DFT (PBE) predicts that SrEuAl8 (Cmmm) has a longest Eu–X distance (X = first-shell neighbor) of 3.562 Å.
EAM (force field) predicts that Fe2PtNi5 (Pmmm) (remark: without LO-TO splitting) has a top zone-centre optical mode of 304 1/cm.
DFT (r2SCAN) gives a sheet of Sn2NBr a CBM depth below vacuum of 4.68 eV.
DFT (PBE) predicts that Cu2GaAlS4 (I-4) (+2.25% (001) biaxial strain, out-of-plane dimension fixed) has a reciprocal of the direction-averaged inverse hole effective mass of 0.509 m0, a strain energy Es of 9.234 meV/atom and a mean biaxial stress (tension positive) of 3.393 GPa.
DFT (PBEsol) gives MgCrO4 (Cmcm) (+1% uniaxial deformation along [001]) a reciprocal of the direction-averaged inverse hole effective mass of 2.057 m0, a strain energy Es of 0.185 meV/atom and a uniaxial tensile stress (negative in compression) of 0.811 GPa.
SCAN predicts that CaCO3 (Pnma) (+2.4% (001) biaxial strain, out-of-plane dimension fixed) has a computed minimum vertical band gap of 5.481 eV.
PET-OMAD-S (machine-learned potential) gives Li6SiWSe8 (P-42m) an incompressibility of 9 GPa.
DFT (LDA) gives In3Se2S (Cm) (+2% biaxial strain parallel to (100)) a strain energy Es of 3.944 meV/atom and a mean biaxial stress (tension positive) of 1.093 GPa.
DFT (PBE) predicts that Cu2MnSnTe4 (I-42m) has a density of 5.640 g/cm³, a mean nearest-neighbour (NN) spacing of 2.646 Å, a lattice parameter along the a axis of 6.207 Å, a lattice parameter c of 12.40 Å and a mean Te-site bond distance (CN = 4) of 2.691 Å. When Cu2MnSnTe4 (I-42m) is measured, a = 6.049, c = 12.098 Å (tetragonal).
DFT (PBE) predicts that Ag2PbGeS4 (C2/m) has a lattice parameter along the a axis of 12.69 Å, a lattice parameter b of 3.850 Å, a lattice parameter c of 6.772 Å, a density of 6.368 g/cm³, a mean nearest-neighbour (NN) spacing of 2.679 Å and a conventional unit cell angle β of 100.4 deg.
DFT (PBEsol) predicts that PtAu (P4/mmm) (+0.5% biaxial strain parallel to (110)) has a lattice parameter along the a axis of 2.808 Å, a lattice parameter c of 4.052 Å, a density of 20.38 g/cm³, a mean nearest-neighbour (NN) spacing of 2.808 Å, a minimum distance from Au to its nearest neighbors of 2.808 Å and a longest Au–X distance (X = first-shell neighbor) of 2.846 Å.
DFT (PBEsol) predicts that HfTaN (Pm) (Pm ordering, 50% unlike pairs) has a computed energy band gap of 0.00 eV.